1. β-trilithium antimonide, neutral Li vacancy defect (Vac_Li) (next to 4 Li and 4 Sb), 32-atom cell, Li-rich growth conditions: DFT (LDA) E_form 1.33 eV